tetragonal Cl₄LiN₂W (I4̄) by r²SCAN+U+rVV10 → largest atomic magnetic moment 1.33 Bohr magnetons, μ_0M_s 0.21 T
monoclinic N₂Pa (P2₁/c) by DFT-r2SCAN → total magnetic moment per atom 0.0 Bohr magnetons per atom
monoclinic BaF₆Pu (C2) by DFT-r2SCAN (remark: the magnetic order is undecided) → total magnetic moment per atom 0.5 Bohr magnetons per atom
monoclinic HMnO₄Sn (Cc) by r²SCAN+rVV10 → total magnetic moment per atom 0.6 Bohr magnetons per atom
hexagonal tantalum digermanide (P6₂22) by DFT-PBE → K0 149 GPa
SrGaGeH (P3m1) by r²SCANh → volume per atom 19 Å³/atom
monoclinic CrKO₄Rb₂ (P2₁) by r²SCAN+U → weight fraction released as O₂ in the first step 2.0 %
cubic NbRuTi₂ (Fm3̄m) by DFT-r2SCAN → formation energy per atom -0.3 eV atom⁻¹